With r2SCAN+rVV10, we obtain for the reaction C3H9OSi* + H* → C3H10OSi at a full inhibitor layer of (diethylamino)trimethylsilane (bound by SiMe3(NEt2) + H* → SiC3H9* + C4H11N; 2.8 per nm²) on amorphous SiO2 with 4.1 OH per nm² (1.45 nm² cell) (remark: this method missed its lab check on layers' densities and losses; one patch of a glass that a learned potential made; the slab has a lower form) a heat of reaction at the DFT energy level (ΔE), to adsorbed products of 1.48 eV, a reaction energy to the separated products of 2.16 eV and an E_des of the gaseous product of 0.68 eV. With r2SCAN+rVV10, we obtain for the etch step *Hf + *OH + HF(g) + H2O(g) → *Hf-F + H2O(g) + H2O(g) (HF turning OH into H2O, with H2O as the proton's relay) on aminated m-HfO2(001) (3.8 bridging NH2/nm², 3.8 bridging OH/nm²) (in-plane supercell area: 1.06 nm2) (remark: not checked against measurements; other bonds change too; the surface is metastable, as it has a lower form) an energy change of reaction, separated reactants to products after desorption of -0.32 eV, a ΔE from separated reactants to adsorbed products, prior to desorption of -1.98 eV and a co-desorption energy of the two gaseous products of 1.67 eV.